First-principles data

crystal & symmetry & case & expt. & functional & result \\
\hline
Zr5Pb3P & P63/mcm & - & - & PBEsol, quasi-harmonic to first order & average αL (PBEsol, 300–1000 K) 10.2 10⁻⁶/K; average linear thermal expansion coefficient at 300 K (PBEsol) 9.7 10⁻⁶/K; Grüneisen γ (PBEsol, 300 K) 1.71; isochoric thermal pressure coefficient at 300 K calculated with the PBEsol functional 3.19 MPa/K \\
KBrCl2 & #61 & - & - & r²SCAN+rVV10 & atomic volume 29.1 Å3/atom \\
Sr3SnTe4 & #42 & - & - & r²SCAN+rVV10 with independent particles and HSE06's gap & ion-clamped dielectric constant within the independent-particle approximation (IPA) 7.97; difference in optical absorption threshold between polarizations 1.04 eV; photovoltaic efficiency limit for an absorber thickness of 500 nm 28.1 %; abs. coeff. (589 nm) 11.42 per μm \\
Ca2Au2Bi & Cmmm & - & - & DFT-PBE & net magnetization 0.00 μB/atom \\
CeOs4P12 & Im-3 & - & - & DFT-r2SCAN & maximum magnetic moment on an individual atom 0.56 Bohr magnetons; volume magnetization μ0M 0.00 T; lowest energy among non-FM spin configurations, referenced to FM -19 meV per magnetic atom \\
Ca3Hg2I6 & #166 & - & - & optB86b-vdW & E_form -1.33 eV/atom \\
Cs4ZrTe3Se & #11 & - & - & r²SCAN+rVV10 & E_form -1.38 eV/atom \\
rutile MgF2 & - & - & band gap = 12.0 eV & DFT-HSE06 & theoretical minimum direct band gap 9.47 eV \\
MgBeIn2Te5 & #156 & - & - & DFT-r2SCAN & E_form -0.53 eV/atom \\
TlPd3O4 & #225 & - & - & r²SCAN+rVV10 & net magnetization 0.00 μB/atom \\
La2HgS2Br4 & #12 & temperature: 300 & - & Boltzmann equation in PET-MAD, on a structure that the potential relaxed and DFT didn't & off-diagonal fraction κOD/κL at 300 K (phonon Boltzmann transport, MLFF) 6 %; MLIP-BTE ratio of four-phonon to total scattering for heat-conducting modes at T = 300 K 9 %; phonon mean free path at which the normalized cumulative κL reaches 0.5 (BTE with an MLFF, T = 300 K) 16.9 nm \\
MgNiN & #187 & - & - & a learned potential, at 300 K with vibrations, on a structure that the potential relaxed and DFT didn't & vibrationally corrected equilibrium volume at 300 K (machine learning interatomic potential) 13.79 Å3/atom \\
ordered MnSe0.75S0.25 & #25 & - & - & r²SCAN+rVV10 & electron effective mass 0.85 m_e \\
IrAlSi & #216 & - & - & DFT-PBEsol & ρ 8.67 g/cc; electronic DOS g(EF) 0.54 per eV per atom \\
KVBr6 & #148 & - & - & r²SCAN+rVV10 & lowest optic-mode frequency ω_opt,min 42 cm⁻¹; highest zone-centre phonon wavenumber with the longitudinal-optical (LO) correction 276 cm⁻¹; K vibrational wavenumber (in phase with its own images) 72 cm⁻¹ \\
Ba2HgSbO6 & #148 & - & - & DFT-r2SCAN & smallest principal plasma frequency ħω_p 2.58 eV; solar absorptance of a flat surface 68 %; light transmittance τv of a layer of thickness 200 nm under daylight illumination 27 % \\
CsCu3S3 & P-62m & wavelength: 633, thickness: 10 & - & PBE, for the best-conducting or the mean polarisation & energy of the lowest-lying plasmon mode for the most conducting or the mean polarization 2.32 eV; interband onset energy (interband ε₂ = 1, best-conducting or average polarisation) 0.43 eV \\
ABW-type RbAlSiO4 & - & - & - & DFT-HSE06 & theoretical band-gap energy 6.25 eV \\
baddeleyite-type NbON & P21/c & - & - & r²SCAN with independent particles and HSE06's gap & ion-clamped dielectric constant within the independent-particle approximation (IPA) 8.42; Vd 10.7; difference in optical absorption threshold between polarizations 0.27 eV; photovoltaic efficiency limit for an absorber thickness of 500 nm 4.4 %; abs. coeff. (589 nm) 0.00 per μm \\
LiThB & #189 & - & - & DFT-r2SCAN & electron-phonon resistivity at 300 K 140.5 μΩ cm \\
D03 Fe3Ge & - & - & - & DFT-PBEsol & smallest principal value of the phonon-limited resistivity tensor at 300 K 11.14 μΩ cm; mean spin polarization of the phonon-limited electrical conductivity 60 %; magnitude of the mean spin polarization P of the phonon-limited conductivity 60 %; largest phonon-limited transport spin polarisation along any direction 60 % \\
rock salt SnAs & - & - & - & DFT-r2SCAN & r2SCAN electron-phonon resistivity at 300 K in the lowest-resistivity direction 9.37 μΩ cm; resistivity anisotropy ρ_max/ρ_min (r2SCAN) 1; r2SCAN electron-phonon resistivity at 77 K in the Ziman approximation 1.69 μΩ cm; r2SCAN phonon-limited TCR at 300 K 0.351 % per K; r2SCAN Drude scattering time τ at 300 K 6.7 fs; r2SCAN plasma frequency 8.80 eV \\
AgNbO3 & #46 & - & - & DFT-r2SCAN & E_form -2.08 eV/atom \\
LaNi2B2C & I4/mmm & - & - & DFT-r2SCAN & electrical resistivity of a square nanowire 8 nm wide at 300 K (r2SCAN) 25.9 μΩ cm \\